DFT results

[DFT (r2SCAN)] NbN in I41md, (110) surface, 7.1 Å film: electron affinity = 2.55 eV
[DFT (r2SCAN)] tetragonal Ga2AuCuTa8 in P422: density of states within about 0.4 eV of the Fermi level = 0.603 states/eV per atom
[DFT (LDA)] TaSn2S2Se4 in C2/m, sheet, 2 layers: density of states within about 0.2 eV of the Fermi level = 0.206 states/eV per atom
[hybrid DFT (HSE06)] Rb2CuF5 in P4/mmm, neutral Cu vacancy, 32-atom cell, from the pure elements: defect formation energy = 8.81 eV
[v2-sregTM] tetragonal Al3FeMn2 in P4/mmm: density of states within about 0.2 eV of the Fermi level = 0.556 states/eV per atom, spin polarisation near the Fermi level = -52.13 %, largest spin moment on one atom = 2.080 μB
[r²SCAN-L] triclinic Ga8Te3Se4S in P1, Bi_Te (site 1 of 3), substituted fraction x = 1/6: calculated widest gap near the Fermi level = 0.326 eV, calculated gap between filled and empty levels = 0.000 eV
[DFT (PBEsol)] In3Ga2P2Sb3 in Cm, neutral Sb-on-In antisite (next to 4 Sb), 30-atom cell: calculated gap between filled and empty levels = 0.000 eV
[DFT (r2SCAN)] tetragonal NiRb2H4 in I4/mmm: mean electron mass = 0.68 m_e
[DFT (PBEsol)] orthorhombic NbLaMg2N4 in Pmn2_1, Se_N (site 3 of 3), substituted fraction x = 1/16: calculated widest gap near the Fermi level = 1.527 eV, calculated gap between filled and empty levels = 0.000 eV
[vdW-DF-cx] monoclinic indium tantalate(001) surface in C2/m, thickness t = 13.2 Å (remark: doubtful: it includes the strain energy of another functional's geometry): surface energy = 1.19 J/m2
[vdW-DF3-opt1] tetragonal tricalcium aluminate(101) surface in I4/mmm, thickness t = 10.8 Å: ionization energy = 5.07 eV
[DFT (r2SCAN)] orthorhombic Cu2Sr3Ge3 in Cmcm, Va_Sr^× (9-fold site), 32-atom simulation cell (remark: doubtful: the cell, or its vacuum, may be too small for this result): mean outward shift of the defect site's first shell of neighbours = -0.106 Å, largest shift of a host atom = 1.509 Å
[vdW-DF3-opt1] rhombohedral TaZr3Hf3N8 in R-3m, Va_Zr^×, 30-atom supercell, elemental reference states (remark: doubtful: it includes the strain energy of another functional's geometry): defect formation energy = 3.73 eV
[PBEsol+D3(BJ)] trigonal Sn2SrGe2(10-11) surface in P-3m1, thickness t = 10.6 Å: calculated band gap = 0.00 eV
[DFT (r2SCAN)] RhPt8Al2 in C2/m, (001) surface, 5.9 Å film: density of states within about 0.2 eV of the Fermi level = 0.849 states/eV per atom
[DFT (PBEsol)] orthorhombic Hg3TeSe2 in Cmc2_1: bulk modulus = 48 GPa